[DD-r2SCANH with spin-orbit coupling] Ba2TaN3 (C2/c): computed band-gap energy = 3.4 eV
[HSE] Li2GeF6 (P42/mnm): computed band-gap energy = 8.9 eV
[GW (G₀W₀@r2SCAN)] NaSbSe2 (C2/c, no. 15), start: r²SCAN: computed band-gap energy = 1.2 eV; vs measured: NaSbSe2 (Fm-3m): band gap 1.3 eV (298 K, approximate)
[r²SCAN] Cu2MgSnS4 (Pmn21): computed band-gap energy = 0.7 eV; vs measured: Cu2MgSnS4 (I-42m): band gap 1.6 eV
[r2SCAN+rVV10] KCu2TaSe4 (Ama2, no. 40): computed band-gap energy = 1.8 eV
[HSE] Tl2CdSnTe4 (I-42m, no. 121): computed band-gap energy = 0.8 eV